Simulation summary

1. Ca3NpPu2N6 (space group C2/m): r2SCAN Fermi-level DOS projected onto Ca 3d orbitals (per eV per Ca atom) 0.030, Fermi-level DOS projected onto Np 6d orbitals (per eV per Np atom) 0.033, Fermi-level DOS projected onto Np 5f orbitals (per eV per Np atom) 0.13, Fermi-level DOS projected onto Pu 6d orbitals (per eV per Pu atom) 0.034, Fermi-level DOS projected onto Pu 5f orbitals (per eV per Pu atom) 0.41, Fermi-level DOS projected onto N 2p orbitals (per eV per N atom) 0.009
2. Y3Pd4In7 (space group C2/m): r2SCAN Fermi-level DOS projected onto Y 4d orbitals (per eV per Y atom) 0.69, Fermi-level DOS projected onto Pd 4d orbitals (per eV per Pd atom) 0.17, Fermi-level DOS projected onto In 5s orbitals (per eV per In atom) 0.044, Fermi-level DOS projected onto In 5p orbitals (per eV per In atom) 0.36